DFT (r2SCAN) run on YScPd2Ga2 in #164, (10-10) surface, film thickness 11.4 Å finished: surface formation energy = 1.8 J m⁻²
DFT (PBEsol) run on LaPt3Al2 in #63, (110) surface, film thickness 19.0 Å finished: computed band-gap energy = 0.0 eV